1. rhombohedral Bi2Se3 in R-3m, Na on Bi's site: r2SCAN+rVV10 Na–Se nearest-neighbour bond length for charge -2 2.91 Å, Δr(Na) from the lattice site, q = -2 0.01 Å